1. Mg2Hg3Zn3Se8 (P3m1): DFT-r2SCAN density ρ 5.875 g/cm³, nearest-neighbor distance averaged over all atoms 2.541 Å, lattice parameter a 4.181 Å, unit-cell parameter c 27.60 Å, average distance from the Se site to its 4 nearest neighbors 2.572 Å
2. Ir2Rh (Immm): DFT-PBEsol frequency of the lowest Γ-point optical mode (negative values denote imaginary frequencies) 133.3 cm⁻¹, e-ph coupling constant 0.385, 300 K electron mean free path 8.131 nm
3. SrGeSe2 (Cm): DFT (LDA) calculated direct gap Eg,dir 1.177 eV
4. chalcopyrite AgAlSe2 (I-42d): MS2 enthalpy of formation -0.6 eV atom⁻¹
5. Li4CuNBrCl (Imm2): DFT-PBEsol transverse elastic wave velocity in the polycrystal 2.703 km s⁻¹, θD from elastic constants 354.8 K
6. PbCdSn2Te4 (P2/m), under uniaxial strain of -0.8% in the [001] direction: PET-OMat-S (machine-learned potential) (remark: without LO-TO splitting) maximum zone-center phonon frequency (no LO-TO splitting) 110 cm⁻¹
7. gamma-triphosphorus pentanitride: DFT-r2SCAN frequency of the lowest Γ-point optical mode (negative values denote imaginary frequencies) 252.8 cm⁻¹, orientation-averaged phonon thermal conductivity at 300 K 88.92 W/(m·K), average lattice thermal conductivity of the isotopically pure crystal at 300 K 89.10 W/(m·K)
8. ordered Mg0.5Cd0.5Se (I-42d): PET-OMAD-S (machine-learned potential) orientation-averaged phonon thermal conductivity at 300 K 3.985 W/(m·K), lattice thermal conductivity perpendicular to the c axis at 300 K 3.994 W/(m·K), c-axis lattice thermal conductivity at 300 K 3.969 W/(m·K), average lattice thermal conductivity of the isotopically pure crystal at 300 K 4.059 W/(m·K)